Within RPBE, RuSi (Pm-3m) (in biaxial tension in (110), equal strains in the plane, free along its normal) (remark: past the first instability in r2SCAN) is found to have an average in-plane true stress at 6% biaxial strain of 16.9 GPa, an average in-plane true stress at 8% biaxial strain of 19.7 GPa, an average in-plane true stress at 10% biaxial strain of 21.4 GPa, an average in-plane true stress at 12% biaxial strain of 22.0 GPa and an average in-plane true stress at 14% biaxial strain of 21.3 GPa.

Within RPBE, cubic zirconium nitride (Fm-3m) (stretched equally in all directions within (111), thickness unconstrained) (remark: past the first instability in r2SCAN) is found to have an average in-plane true stress at 12% biaxial strain of 36.5 GPa, an average in-plane true stress at 14% biaxial strain of 39.6 GPa, an average in-plane true stress at 16% biaxial strain of 41.6 GPa, an average in-plane true stress at 18% biaxial strain of 42.2 GPa, an average in-plane true stress at 19% biaxial strain of 41.7 GPa and an average in-plane true stress at 20% biaxial strain of 38.0 GPa.

Within r2SCAN, cubic cobalt aluminide (Pm-3m) (stretched equally in all directions within (110), thickness unconstrained) (remark: run without spin, though a magnetic state lies lower at the highest stress) is found to have an average in-plane true stress at 12% biaxial strain of 26.7 GPa, an average in-plane true stress at 13.1% biaxial strain of 27.0 GPa, an average in-plane true stress at 14% biaxial strain of 26.8 GPa, an average in-plane true stress at 15% biaxial strain of 26.3 GPa and an average in-plane true stress at 16% biaxial strain of 25.6 GPa.

Within PBEsol, hexagonal zinc oxide (P63mc) (WZ, isotropic in-plane tensile strain in (11-20), out-of-plane σ_zz = 0) is found to have an average in-plane true stress at 16% biaxial strain of 17.9 GPa.